adsorbate-free β-Si3N4(0001), surface Si atom (bonded to 3 N, and to Mo of the adsorbate; 0.1 Å below the adsorbate-free surface's top heavy atom) beside intact adsorbed Mo(CO)6, coverage 0.67 per nm² by HSE06 ΔSCF on r2SCAN+rVV10 geometries (remark: its lab check passed, but had no case like this; the surface is metastable, as it has a lower form; at best metastable, as a reacted form is lower) -> Si 2p3/2 BE (vs. E_vac of the adsorbate-free surface, one-point calibration to experiment) 107.16 eV, Si 2p3/2 core-level shift with respect to the substrate line 0.34 eV
(001)-oriented anatase TiO2 after surface hydroxylation (4.7 × 10¹⁴ terminal OH groups/cm²), Si atom (in Cl5Si2; bonded to 3 Cl and Si) of the adsorbed product of the step O-H* + Si2Cl6 → O-Si(SiCl3)Cl2* + HCl (SiCl3 = trichlorosilyl), coverage 0.78 per nm² by r2SCAN ΔSCF on r2SCAN+rVV10 geometries (remark: its lab check passed, but had no case like this; the real surface's full reconstruction is left out; the product may have lower forms) -> Si 2p3/2 BE (vs. E_vac of the adsorbate-free surface, one-point calibration to experiment) 108.08 eV
hydroxyl-terminated wurtzite ZnO(0001) with bridging OH at a surface density of 5.6 nm⁻², Si atom (bonded to 2 N and 2 C, and to O of the surface) of intact adsorbed SiMe2(NMe2)2, coverage 0.92 per nm² by r2SCAN ΔSCF on r2SCAN+rVV10 geometries (remark: its lab check passed, but had no case like this; the slab has an unscreened polarization field; the slab's own field lowers the top's lines by roughly 0.2 eV against the substrate's; a bond of the surface opens) -> Si 2p3/2 BE (vs. E_vac of the adsorbate-free surface, one-point calibration to experiment) 104.57 eV
clean Si(111)(2×2), adatom–rest-atom model, surface Si atom (bonded to 3 Si, and to Cl of the adsorbate; 0.2 Å above the adsorbate-free surface's top heavy atom) beside reacted SiCl4 (split into Cl3Si (on Si) and Cl (on Si)), coverage 0.65 per nm² by r2SCAN ΔSCF on r2SCAN+rVV10 geometries (remark: its lab check passed, but had no case like this; the real surface's full reconstruction is left out; other products may be lower) -> Si 2p3/2 BE (vs. E_vac of the adsorbate-free surface, one-point calibration to experiment) 105.09 eV, Si 2p3/2 core-level shift with respect to the substrate line 1.02 eV, initial-state contribution to the Si 2p3/2 core-level shift relative to the substrate peak 1.01 eV, ΔBE_final(Si 2p3/2) vs. substrate peak 0.01 eV
bare NiSi(010), in the setting Pnma, whose b is the shortest axis, surface Si atom (bonded to 4 Ni and Si, and to N of the adsorbate; 0.1 Å above the adsorbate-free surface's top heavy atom; one of 2 alike) beside reacted Ta(NMe2)5 (split into C8H24N4Ta (on Ni and Si) and C2H6N (on Ni and Si)), coverage 0.44 per nm² by RPBE ΔSCF on r2SCAN+rVV10 geometries (remark: its lab check passed, but had no case like this; the thin slab distorts; the surface is metastable, as it has a lower form; other products may be lower) -> Si 2p3/2 binding energy (referenced to the Fermi level, calibrated to one measured line) 99.95 eV, Si 2p3/2 core-level shift with respect to the substrate line 0.27 eV
α-cristobalite SiO2(101) slab with single (Q3) silanols at a coverage of 4.9 nm⁻², Si atom (in a molecule with no bond to the surface; bonded to N and 3 C) of intact adsorbed SiMe3(NH2), coverage 0.61 per nm² by HSE06 ΔSCF on r2SCAN+rVV10 geometries (remark: its lab check passed, but had no case like this) -> Si 2p3/2 BE (vs. E_vac of the adsorbate-free surface, one-point calibration to experiment) 106.15 eV, Si 2p3/2 core-level shift with respect to the substrate line -2.54 eV
GaAs(100)-(2×2), ending in As dimers with one H each, Si atom (in C5H16NSi, which has no bond to the surface; bonded to 3 C and N) of reacted SiMe3(NMe2) (turned into C5H16NSi (with H from the slab, with no bond to the surface)), coverage 0.78 per nm² by PBEsol ΔSCF on r2SCAN+rVV10 geometries (remark: its lab check passed, but had no case like this; other products may be lower) -> Si 2p3/2 BE (vs. E_vac of the adsorbate-free surface, one-point calibration to experiment) 106.97 eV
(OH + H)/AlN(10-10) (one Al-OH bond per top Al, one N-H bond per top N), Si atom (bonded to 2 H and 2 Cl, and to O of the surface) of intact adsorbed SiH2Cl2, coverage 1.08 per nm² by PBEsol ΔSCF on r2SCAN+rVV10 geometries (remark: its lab check passed, but had no case like this; the surface is metastable, as it has a lower form) -> Si 2p3/2 BE (vs. E_vac of the adsorbate-free surface, one-point calibration to experiment) 106.70 eV
clean Cu2O(111), Si atom (in H8NSi3; bonded to 2 H and N, and to O of the surface) of reacted trisilylamine (split into H8NSi3 (on Cu and O) and H (on Cu)), coverage 0.81 per nm² by r2SCAN ΔSCF on r2SCAN+rVV10 geometries (remark: its lab check passed, but had no case like this; another termination may be more stable; the surface is metastable, as it has a lower form; other products may be lower) -> Si 2p3/2 BE (vs. E_vac of the adsorbate-free surface, one-point calibration to experiment) 106.73 eV
clean monoclinic HfO2(001) surface, Si atom (bonded to N and 3 C; Si-N 1.72 Å, Si-C 1.85 to 1.93 Å) of intact adsorbed SiMe3(NHSiMe3), coverage 0.95 per nm² by HSE06 ΔSCF on r2SCAN+rVV10 geometries (remark: its lab check passed, but had no case like this; the surface is metastable, as it has a lower form; at best metastable, as a reacted form is lower; a bond of the surface opens) -> Si 2p3/2 BE (vs. E_vac of the adsorbate-free surface, one-point calibration to experiment) 106.30 eV
bare C54-TiSi2(001), surface Si atom (bonded to 2 Si and 3 Ti, and to S of the adsorbate; 0.1 Å below the adsorbate-free surface's top heavy atom) beside adsorbed atomic S, coverage 0.64 per nm² by RPBE ΔSCF on r2SCAN+rVV10 geometries (remark: its lab check passed, but had no case like this; the thin slab distorts; the surface is metastable, as it has a lower form) -> Si 2p3/2 binding energy (referenced to the Fermi level, calibrated to one measured line) 99.68 eV, Si 2p3/2 core-level shift with respect to the substrate line 0.60 eV
bare Si0.5Ge0.5(100), with buckled dimers (p(2×2)), surface Si atom (bonded to Si and 2 Ge, and to O of the adsorbate; 0.5 Å below the adsorbate-free surface's top heavy atom) beside intact adsorbed O3, coverage 0.82 per nm² by r2SCAN ΔSCF on r2SCAN+rVV10 geometries (remark: one random arrangement of the alloy; at best metastable, as a reacted form is lower) -> Si 2p3/2 BE (vs. E_vac of the adsorbate-free surface, one-point calibration to experiment) 104.60 eV, Si 2p3/2 core-level shift with respect to the substrate line 0.39 eV, initial-state contribution to the Si 2p3/2 core-level shift relative to the substrate peak 0.11 eV, ΔBE_final(Si 2p3/2) vs. substrate peak 0.28 eV
hydroxylated alpha-phase Al2O3 (0001) with 15.3 × 10¹⁴ bridging OH groups per cm², Si atom (in a molecule with no bond to the surface; bonded to N and 3 C) of intact adsorbed SiMe3(NEt2), coverage 0.73 per nm² by PBEsol ΔSCF on r2SCAN+rVV10 geometries (remark: its lab check passed, but had no case like this) -> Si 2p3/2 BE (vs. E_vac of the adsorbate-free surface, one-point calibration to experiment) 105.12 eV